r²SCAN gives Sn (Pm-3m) a calculated band-gap energy (incl. SOC) of 0.00 eV. In experiments on Sn (α (gray tin)), the band gap is 0.0 eV. r²SCAN gives the La-Ni-Ir-Zn compound La<sub>3</sub>Ni<sub>2</sub>IrZn<sub>3</sub> (#189) a calculated band-gap energy (incl. SOC) of 0.00 eV. r2SCAN+rVV10 gives Tl<sub>2</sub>AgNpCl<sub>8</sub> (thallium silver neptunium chloride) (#10) a calculated band-gap energy (incl. SOC) of 0.00 eV. r²SCAN gives Pt3Ag4 (C2/m) a calculated band-gap energy (incl. SOC) of 0.00 eV. r²SCAN predicts that the V-Pd-Pt compound VPd<sub>5</sub>Pt<sub>6</sub> (#65) has a calculated band-gap energy (incl. SOC) of 0.00 eV. r²SCAN predicts that the Y-Pt-In-Sn compound Y<sub>3</sub>Pt<sub>3</sub>InSn<sub>2</sub> (#38) has a calculated band-gap energy (incl. SOC) of 0.00 eV. r²SCAN gives Ba4Au2Zn (Cm) a calculated band-gap energy (incl. SOC) of 0.00 eV. r2SCAN+rVV10 predicts that AgAuSn<sub>2</sub>Se<sub>4</sub> (silver gold tin selenide) (#42) has a calculated band-gap energy (incl. SOC) of 0.00 eV. r²SCAN predicts that the Zr-Co-Au compound Zr<sub>2</sub>Co<sub>2</sub>Au (#127) has a calculated band-gap energy (incl. SOC) of 0.00 eV. r²SCAN gives Ce<sub>2</sub>Ac<sub>3</sub>UN<sub>6</sub> (cerium actinium uranium nitride) (#12) a calculated band-gap energy (incl. SOC) of 0.00 eV. r²SCAN gives the Y-Au-Ga compound Y<sub>5</sub>AuGa<sub>2</sub> (#140) a calculated band-gap energy (incl. SOC) of 0.00 eV. r²SCAN predicts that Ca2IrPdN (P4/mmm) has a calculated band-gap energy (incl. SOC) of 0.00 eV. HSE06 predicts that YScAu<sub>2</sub>Ge<sub>2</sub> (yttrium scandium gold germanide) (#156) has a calculated band-gap energy (incl. SOC) of 0.00 eV. r²SCAN predicts that the Ti-Mn-Ir compound Ti<sub>2</sub>MnIr (#225) has a calculated band-gap energy (incl. SOC) of 0.00 eV. r²SCAN predicts that TaCoNiRu (Pmmm) has a calculated band-gap energy (incl. SOC) of 0.00 eV. r²SCAN gives FePt5Cu2 (I4/mmm) a calculated band-gap energy (incl. SOC) of 0.00 eV. r²SCAN predicts that La4Pt (I4/m) has a calculated band-gap energy (incl. SOC) of 0.00 eV. HSE06 gives the Y-Ag-Sn compound YAgSn (#189) a calculated band-gap energy (incl. SOC) of 0.00 eV. HSE06 gives BaAu4As2 (C2/m) a calculated band-gap energy (incl. SOC) of 0.00 eV. r²SCAN predicts that CaThRh4 (F-43m) has a calculated band-gap energy (incl. SOC) of 0.00 eV. r²SCAN gives the Ti-Pt-Zn compound Ti<sub>11</sub>Pt<sub>4</sub>Zn<sub>9</sub> (#65) a calculated band-gap energy (incl. SOC) of 0.00 eV. r²SCAN gives the Zr-Fe-Sn compound ZrFeSn (#189) a calculated band-gap energy (incl. SOC) of 0.00 eV. r2SCAN+rVV10 gives In5Bi2 (C2/m) a calculated band-gap energy (incl. SOC) of 0.00 eV. HSE06 predicts that ScAgSn (P-62m) has a calculated band-gap energy (incl. SOC) of 0.00 eV.